We ran NEVPT2 on tetragonal BeCd3S4 (I-42m, no. 121) and found that its position of the ⁴A_2(⁴F) → ⁴T_1(⁴F) band of Co²⁺ is 0.765 eV and its ⁴T1(P) crystal-field transition energy of divalent cobalt is 2.31 eV.